Task: estimate the Boltzmann transport at a constant relaxation time (r2SCAN's bands fitted to HSE06's, with spin-orbit coupling) result for ScSiTe<sub>3</sub> (R-3) (temperature: 900, bands: hse06, doping: 19).
Answer: Seebeck coefficient at 900 K and an electron concentration of 10¹⁹ cm⁻³ in the constant relaxation time approximation -492 uV/K, electron conductivity effective mass at 900 K and a carrier concentration of 10¹⁹ cm⁻³ 0.81 m_0, complexity factor at 900 K under 10¹⁹ cm⁻³ electron doping 2.6, peak thermoelectric power factor (PF) for electrons at 900 K with a constant relaxation time of 10 fs 42.2 μW/(cm K²), n-type PF_max (best axis, 900 K, τ = 10 fs) 63.3 μW/(cm K²) and n-type PF_best/PF_worst at 900 K and the optimal doping for the best axis 663.7

Q: What does Boltzmann transport at a constant relaxation time (r2SCAN's bands fitted to HSE06's, with spin-orbit coupling) give for Cu<sub>2</sub>MoO<sub>4</sub> (I-4) (temperature: 900, bands: hse06, doping: 19)?
A: The Seebeck coefficient at 900 K and an electron concentration of 10¹⁹ cm⁻³ in the constant relaxation time approximation is -539 uV/K, the electron conductivity effective mass at 900 K and a carrier concentration of 10¹⁹ cm⁻³ is 2.01 m_0, the complexity factor at 900 K under 10¹⁹ cm⁻³ electron doping is 1.1, the peak thermoelectric power factor (PF) for electrons at 900 K with a constant relaxation time of 10 fs is 30.6 μW/(cm K²), the n-type PF_max (best axis, 900 K, τ = 10 fs) is 44.8 μW/(cm K²) and the n-type PF_best/PF_worst at 900 K and the optimal doping for the best axis is 18.1.

Task: estimate the Boltzmann transport at a constant relaxation time (r2SCAN's bands fitted to HSE06's, without spin-orbit coupling) result for KBaSb (F-43m) (temperature: 900, bands: hse06, doping: 19).
Answer: Seebeck coefficient at 900 K and an electron concentration of 10¹⁹ cm⁻³ in the constant relaxation time approximation -478 uV/K, electron conductivity effective mass at 900 K and a carrier concentration of 10¹⁹ cm⁻³ 0.67 m_0, complexity factor at 900 K under 10¹⁹ cm⁻³ electron doping 2.9, peak thermoelectric power factor (PF) for electrons at 900 K with a constant relaxation time of 10 fs 73.7 μW/(cm K²), n-type PF_max (best axis, 900 K, τ = 10 fs) 73.7 μW/(cm K²) and n-type PF_best/PF_worst at 900 K and the optimal doping for the best axis 1.0

Q: What does Boltzmann transport at a constant relaxation time (r2SCAN's bands fitted to HSE06's, without spin-orbit coupling) give for YCuTe<sub>2</sub> (P3m1) (temperature: 900, bands: hse06, doping: 19)?
A: The Seebeck coefficient at 900 K and an electron concentration of 10¹⁹ cm⁻³ in the constant relaxation time approximation is -536 uV/K, the electron conductivity effective mass at 900 K and a carrier concentration of 10¹⁹ cm⁻³ is 0.64 m_0, the complexity factor at 900 K under 10¹⁹ cm⁻³ electron doping is 6.2, the peak thermoelectric power factor (PF) for electrons at 900 K with a constant relaxation time of 10 fs is 97.2 μW/(cm K²), the n-type PF_max (best axis, 900 K, τ = 10 fs) is 144.0 μW/(cm K²) and the n-type PF_best/PF_worst at 900 K and the optimal doping for the best axis is 31.8.

Q: What does Boltzmann transport at a constant relaxation time (r2SCAN's bands fitted to HSE06's, with spin-orbit coupling) give for Mg<sub>5</sub>Bi<sub>2</sub>Sb<sub>8</sub> (I4<sub>1</sub>22) (temperature: 900, bands: hse06, doping: 19)?
A: The Seebeck coefficient at 900 K and an electron concentration of 10¹⁹ cm⁻³ in the constant relaxation time approximation is -431 uV/K, the electron conductivity effective mass at 900 K and a carrier concentration of 10¹⁹ cm⁻³ is 0.36 m_0, the complexity factor at 900 K under 10¹⁹ cm⁻³ electron doping is 4.2, the peak thermoelectric power factor (PF) for electrons at 900 K with a constant relaxation time of 10 fs is 45.1 μW/(cm K²), the n-type PF_max (best axis, 900 K, τ = 10 fs) is 53.2 μW/(cm K²) and the n-type PF_best/PF_worst at 900 K and the optimal doping for the best axis is 1.8.

Task: estimate the Boltzmann transport at a constant relaxation time (r2SCAN's bands fitted to HSE06's, with spin-orbit coupling) result for Zn4SbAsI2 (I-42m) (temperature: 900, bands: hse06, doping: 19).
Answer: Seebeck coefficient at 900 K and an electron concentration of 10¹⁹ cm⁻³ in the constant relaxation time approximation -329 uV/K, electron conductivity effective mass at 900 K and a carrier concentration of 10¹⁹ cm⁻³ 0.29 m_0, complexity factor at 900 K under 10¹⁹ cm⁻³ electron doping 1.8, peak thermoelectric power factor (PF) for electrons at 900 K with a constant relaxation time of 10 fs 37.8 μW/(cm K²), n-type PF_max (best axis, 900 K, τ = 10 fs) 38.5 μW/(cm K²) and n-type PF_best/PF_worst at 900 K and the optimal doping for the best axis 1.0

Q: What does a constant relaxation time in r2SCAN with spin-orbit coupling give for MgCdTe<sub>4</sub> (R-3) (temperature: 900, doping: 19)?
A: The Seebeck coefficient at 900 K and an electron concentration of 10¹⁹ cm⁻³ in the constant relaxation time approximation is -505 uV/K and the S (p = 10¹⁹ cm⁻³, T = 900 K, constant τ) is 475 uV/K.

Q: What does Boltzmann transport at a constant relaxation time (r2SCAN's bands fitted to HSE06's, with spin-orbit coupling) give for Ag3AuIn2Ga2Te8 (P-4) (temperature: 900, bands: hse06, doping: 19)?
A: The Seebeck coefficient at 900 K and an electron concentration of 10¹⁹ cm⁻³ in the constant relaxation time approximation is -153 uV/K, the electron conductivity effective mass at 900 K and a carrier concentration of 10¹⁹ cm⁻³ is 0.13 m_0, the complexity factor at 900 K under 10¹⁹ cm⁻³ electron doping is 0.6, the peak thermoelectric power factor (PF) for electrons at 900 K with a constant relaxation time of 10 fs is 5.4 μW/(cm K²), the n-type PF_max (best axis, 900 K, τ = 10 fs) is 5.5 μW/(cm K²) and the n-type PF_best/PF_worst at 900 K and the optimal doping for the best axis is 1.1.